Sc5CoGa4 [P4/mmm, #123], -1% biaxial strain parallel to (001)
functional: DFT (PBEsol)
density of states within about 0.2 eV of the Fermi level: 0.452 states/eV per atom
spin polarisation near the Fermi level: 1.94 %
largest spin moment on one atom: 0.765 μB
magnetocrystalline anisotropy (positive for an easy axis): -0.001 meV/atom
magnetocrystalline anisotropy per volume (positive for an easy axis): -0.007 MJ/m³
orbital moment of the most magnetic element: 0.036 μB

NpAu2Ge2 [I4/mmm, #139]
functional: MACE-MPA-0 (machine-learned potential)
remark: not the ground state
lowest optical phonon at the zone centre (negative if imaginary): 39.11 cm⁻¹

Pb3HgS4 [P-43m, #215]
functional: PET-OMAD-S (machine-learned potential)
energy of formation: -0.27 eV per atom

C7H6N4Te3 [P-1, #2]
functional: PET-MAD-S 1.6+D3(BJ) (machine-learned potential)
energy of formation: 0.17 eV per atom